{"formula": "Zr3Rh2IrAl3", "sg": "P-62m", "xc": "r²SCAN", "real part of the dielectric function at 633 nm": 1.3, "imaginary part of the dielectric constant at a wavelength of 633 nm": 24}
{"formula": "Ca2 Pd2 Zn15", "sg": "R-3m", "xc": "r²SCAN", "real part of the dielectric function at 633 nm": -15, "imaginary part of the dielectric constant at a wavelength of 633 nm": 16}